| compound | symmetry | system | theory | remark | result |
|---|---|---|---|---|---|
| HgGaSe2 | No. 140 | under 2 GPa pressure | GAM | - | density of states N(E) averaged over approximately E_F ± 0.2 eV 0.494 states/eV per atom |
| CoPt2Ni5 | No. 139 | under uniaxial strain of -0.75% in the [001] direction | r2SCAN | - | density of states N(E) averaged over approximately E_F ± 0.2 eV 0.985 states/eV per atom; spin polarization near the Fermi level -65.05 %; largest local magnetic moment (spin contribution) 2.113 Bohr magnetons |
| Ti3In | Cmcm | - | PBEsol | doubtful: the average over energy may be far from the value at the Fermi level itself, and can even change the other way | density of states N(E) averaged over approximately E_F ± 0.2 eV 0.992 states/eV per atom |
| CaCoRuGe2 | No. 119 | under uniaxial strain of +1.6% in the [001] direction | SCAN+rVV10 | - | density of states N(E) averaged over approximately E_F ± 0.2 eV 0.572 states/eV per atom |